Task: estimate the result of a mean-field microkinetic model on RPBE//rev-vdW-DF2 (worse than guessing on published processes) for thermal ALD of Ru on Ru(10-15) using (ethylbenzene)(1,3-cyclohexadiene)Ru(0) followed by CH3OH (doses: 10 Pa for 2 s then 100 Pa for 10 s, with 5 s purges, PhEt: ethylbenzene, chd: 1,3-cyclohexadiene) (remark: this model missed its lab check; every site acts as a step edge in the model; the precursor already loosens a ligand as it lands; the model has no sink for the precursor's carbon, so any that stays limits growth; unlimited, CVD-like growth from an endless supply of gas).
Answer: net Ru growth per cycle (200 °C) 0.46 atoms/nm²